| Crystal | Symmetry | Theory | r2SCAN electronic dielectric constant |
|---|---|---|---|
| La3GaO6 | Cmc21 | r2SCAN | 4.02 |
| TaNbO4 | C2/m | r2SCAN | 8.36 |
| Ca2PI | R-3m | r2SCAN | 5.45 |
| Sc₆SeO₁₂ | R3̄, no. 148 | r2SCAN | 4.49 |